Calculated properties

Na2TlInI4 [Imma] | r2SCAN | m$_{e}$*: 0.46 m_e